{"formula": "Nb4InTe4Se4", "sg": "F-43m", "case": "neutral Nb-on-Se antisite, 52-atom cell, from the pure elements", "xc": "DFT-r2SCAN", "remark": "doubtful: the cells may differ in a second way, such as a distortion that only some of them made, so their differences needn't come from the stated change", "ΔEf [eV]": 3.61}
{"formula": "Y5InAl2", "sg": "Fmmm", "case": "neutral Al-on-Y antisite (4-fold site), 32-atom cell, from the pure elements", "xc": "DFT-r2SCAN", "ΔEf [eV]": 0.09}
{"formula": "In2Ga2Se5Te", "sg": "P1", "case": "neutral Se vacancy (site 1 of 5), 30-atom cell, from the pure elements", "xc": "rVV10", "ΔEf [eV]": 0.64}
{"formula": "Hf3Co2NiSi3", "sg": "P3m1", "case": "neutral Hf vacancy (next to 3 Co, 1 Ni and 6 Si), 36-atom cell, from the pure elements", "xc": "DFT-PBEsol", "ΔEf [eV]": 2.62}